Computed values

ZnBi2O6 (P-31m), (10-11) surface, 9.7 Å film by PBEsol+U -> EA 7.01 eV
TaMg2N3(010) slab (No. 12), film thickness 13.9 Å by hybrid DFT (HSE06) -> EA 3.88 eV
Pb3SSe2(100) slab (No. 11), film thickness 14.8 Å by DFT (PBEsol) -> EA 4.15 eV
ScGeBiTe4 (No. 160), nanosheet, 1-layer slab by r2SCAN+rVV10 (remark: doubtful) -> EA 4.98 eV
Ti2ZrHfSe8, nanosheet by HSEsol -> EA 5.27 eV
Cs3ClBr2(10-10) slab (No. 164), film thickness 8.7 Å by hybrid DFT (HSE06) -> EA 1.54 eV
SnHfSe2Te2(010) slab (No. 12), film thickness 7.7 Å by hybrid DFT (HSE06) (remark: doubtful: this k-mesh is coarse for a metal) -> EA 5.26 eV
HgCdTe2(110) slab (No. 122), film thickness 13.8 Å by r2SCAN+D3(BJ)-ATM -> EA 4.22 eV
CuSiAsS(11-20) slab (No. 160), film thickness 9.4 Å by DFT (r2SCAN) -> EA 4.81 eV
LaCsSTe(11-20) slab (No. 160), film thickness 4.5 Å by hybrid DFT (HSE06) -> EA 1.90 eV
YbAl2Si2 (P-3m1), (11-20) surface, 8.3 Å film by MS-PBEl (remark: 4f levels left out) -> EA 3.46 eV
In4GaAsSb4 (Imm2), (010) surface, 9.0 Å film by hybrid DFT (HSE06) -> EA 3.82 eV
Pb5SSe2Te2 (C2/m), (010) surface, 8.8 Å film by hybrid DFT (HSE06) -> EA 3.39 eV
RhSrO6I(11-20) slab (No. 149), film thickness 10.4 Å by DFT (r2SCAN) -> EA 4.68 eV
magnesium acetylide, (110) thin film, with a thickness of about 14 Å by HSEsol -> EA 3.81 eV
LaSeO3F(010) slab (No. 11), film thickness 3.7 Å by hybrid DFT (HSE06) -> EA 2.05 eV
SnHf2S5Se (No. 8), nanosheet, number of layers: 2 by mTASK -> EA 5.06 eV
UO2F2 (R-3m), sheet, 2 layers by SOGGA -> EA 6.28 eV
ZnTlCl3(001) slab (No. 12), film thickness 14.6 Å by vdW-DF3-opt1 (remark: doubtful: the cell may not be fully relaxed) -> EA 3.18 eV
ScYCSe(11-20) slab (No. 160), film thickness 5.4 Å by HISS -> EA 2.62 eV
Cd2MgSTe2(010) slab (No. 8), film thickness 11.0 Å by DFT (r2SCAN) -> EA 3.67 eV
zirconium(IV) sulfide (No. 166), nanosheet, 1-layer slab by N12 -> EA 5.08 eV
NaF3(11-20) slab (No. 166), film thickness 3.7 Å by HLE17 -> EA 7.95 eV
RbTlZn2Sb2 (P-3m1), (11-20) surface, 9.0 Å film by DFT (LDA) -> EA 3.18 eV
BiInTe2(11-20) slab (No. 160), film thickness 8.8 Å by HISS -> EA 3.58 eV
Al5NP3As(010) slab (No. 44), film thickness 5.7 Å by DFT (r2SCAN) -> EA 5.10 eV
ScGaO3 (P63/mmc), (10-10) surface, 11.4 Å film by r2SCAN+rVV10 -> EA 3.34 eV
FePSe (P21/c), (001) surface, 10.6 Å film by r2SCAN+rVV10 -> EA 5.10 eV
SbP5(001) slab (No. 11), film thickness 10.8 Å by PBEsol+D3(BJ) -> EA 4.54 eV
Cu2GeO3(010) slab (No. 9), film thickness 15.9 Å by HISS (remark: doubtful: the cells may differ in a second way, such as a distortion that only some of them made, so their differences needn't come from the stated change) -> EA 4.70 eV
Ga2InB2P5(11-20) slab (No. 160), film thickness 7.3 Å by DFT (r2SCAN) -> EA 4.39 eV
KNaMoO2F4 (P4/nmm), (100) surface, 12.0 Å film by BLYP (remark: doubtful: the cells may differ in a second way, such as a distortion that only some of them made, so their differences needn't come from the stated change) -> EA 3.56 eV